When LaIrGe [P4/nmm] is calculated with DFT-r2SCAN, the formation energy is -0.87 eV/atom.

We ran r2SCAN+rVV10 on Pd3AuH2 [Cmmm] and found that its calculated energy band gap is 0.00 eV.

We ran DFT-r2SCAN on a (0001) slab of Ta5Ga3 [P63/mcm, No. 193] and found that its vacuum work function is 3.79 eV.

We ran DFT-r2SCAN on MgPdPt [Cmmm] and found that its atomic volume is 15.4 A^3/atom.

When a (100) slab of BeGa2Se4 [I-4, No. 82] is calculated with r2SCAN+rVV10, the E_vac − E_VBM (semilocal DFT) is 6.51 eV and the electron affinity χ from a semilocal functional is 4.10 eV.

When AcNiGe [P4/nmm, No. 129] is calculated with DFT-r2SCAN, the atomic volume is 22.9 A^3/atom.

When MgPtAl [Pnma, No. 62] is calculated with DFT-r2SCAN, the crystallographic density Dx is 8.16 g/cm³, the E_compound − E_competing phases is -16 meV per atom, the atomisation energy per atom is 4.58 eV/atom and the density of states at the Fermi level is 0.30 per eV per atom.

We ran r2SCAN+rVV10 on BaCaSi [Pnma, No. 62] and found that its formation energy is -0.55 eV/atom.

We ran DFT-r2SCAN on MgRh3Te6 [P-31c, No. 163] and found that its atomic volume is 24.6 A^3/atom.

When LiBiCdCl6 [P312, No. 149] is calculated with r2SCAN+rVV10, the atomic volume is 24.3 A^3/atom.

We ran DFT-r2SCAN on TmZrSb [I4/mmm, No. 139] (remark: 4f moments left out; the magnetic order is undecided) and found that its net magnetization is 0.05 μB/atom.

When Li2CeP2 [P-3m1] (face: (0 0 1)) is calculated with DFT-r2SCAN, the average surface energy γ_avg of the Wulff particle is 0.54 J/m2, the proportion of the equilibrium particle surface occupied by the dominant facet type is 61 %, the flatness of the equilibrium crystal habit is 1.78, the elongation of the Wulff shape is 1, the sphericity of the equilibrium crystal shape is 0.80 and the formation energy at a particle size of 5 nm is -1.047 eV/atom.